r2SCAN meta-GGA run on RhZn4 (space group #87) finished: wavelength of the dip in reflectivity = 410 nm, R at the reflectance dip = 48 %
r2SCAN meta-GGA run on YSc2Zr (space group #12) finished: closest Zr–Zr contact distance = 2.84 angstrom, distance between the nearest scandium and zirconium atoms = 3.09 angstrom, distance between the nearest yttrium and zirconium atoms = 3.16 angstrom
r2SCAN meta-GGA run on La3GaO (space group #123) finished: G = 20.9 GPa, Young's modulus = 55.9 GPa, Poisson's ratio (μ) = 0.34, ρ = 6.84 g cm⁻³, bulk modulus of elasticity = 55.6 GPa, AU = 2.2
r²SCAN+rVV10 run on C14H6Ag2N2NiO10 (space group P-1) finished: stiffness matrix element C45 = -2.8 GPa, stiffness matrix element C46 = 8.6 GPa, stiffness matrix element C56 = -0.1 GPa
r²SCAN+rVV10 run on NiAl2S4 (space group R-3m) finished: Weiss constant θ = -9.2 K
r2SCAN meta-GGA run on NaCaNpBr6 (space group #163), 237Np Mössbauer spectrum finished: Np IS vs. NpAl2 = 29 mm/s
r²SCAN+rVV10 run on C9H13N3O5 (space group #4) finished: formation enthalpy = -0.3 eV/atom
r²SCAN+rVV10 run on Tl3LaY2Se6 (space group #12) finished: formation enthalpy = -1.6 eV/atom
r²SCAN+rVV10 run on Te6O11Br2 (space group #63) finished: valence-band separation Ev1 − Ev2 = 0.00 eV
r²SCAN+rVV10 run on KLiSnAs2 (space group #12) finished: valence-band separation Ev1 − Ev2 = 0.26 eV
r2SCAN meta-GGA run on CrFe2SnC (space group #12) finished: Cr 3d PDOS per atom integrated over occupied states = 5.2, centroid of the occupied Cr 3d PDOS (EF = 0) = -2.13 eV, Fe 3d PDOS per atom integrated over occupied states = 6.6, centroid of the occupied Fe 3d PDOS (EF = 0) = -2.98 eV, Sn 5s PDOS per atom integrated over occupied states = 1.4, centroid of the occupied Sn 5s PDOS (EF = 0) = -8.67 eV
r2SCAN meta-GGA run on CrPdAs (space group P-62m) finished: imaginary dielectric function ε2 (interband only) at 3 eV = 12, imaginary dielectric function ε2 (interband only) at 5 eV = 7.0